DFT results

Task: estimate the r²SCAN+SOC result for PbNbF6(110) (Fm-3m) (9.4 Å thick layer) (remark: doubtful: this method may have relaxed the cell to another structure than the given one).
Answer: work function Φ 4.01 eV

Task: estimate the PBEsol+DMFT result for a thin film exposing the (110) face of Fe4Ge (about 9 Å thick, with cobalt in place of the outermost iron).
Answer: calculated energy band gap 0.00 eV

Task: estimate the B3LYP result for CaLaAgSe3 (P21/m).
Answer: calculated widest band gap in the vicinity of the Fermi level 2.138 eV and calculated E_LUMO − E_HOMO 2.138 eV

Task: estimate the r²SCAN+D3(BJ) result for neutral F_i in Mg2VI6 (P-31m) (27 atoms/cell).
Answer: net μ_spin per cell 8 Bohr magnetons and largest atomic spin magnetic moment 2.545 Bohr magnetons

Q: What does PET-MAD-S 1.6 (machine-learned potential) give for neutral V_Te (site 1 of 2) in La8GeTe4S3 (R-3m) (32 atoms per supercell, pure elements as reference)?
A: The formation enthalpy is 4.21 eV.

Q: What does PBEsol give for S_N (next to 2 Mg and 2 Ta) in MgTa2N4 (Cmcm) (1 of 24 replaced)?
A: The calculated widest band gap in the vicinity of the Fermi level is 0.349 eV and the calculated E_LUMO − E_HOMO is 0.000 eV.

Q: What does PBEsol give for AgCu3In (P-1)?
A: The θ_D from the mean sound velocity is 262.5 K.

Task: estimate the r2SCAN result for Ca2AsH (Cmcm).
Answer: lattice parameter a 4.116 angstrom, b-axis lattice constant 12.66 angstrom and lattice parameter c 6.478 angstrom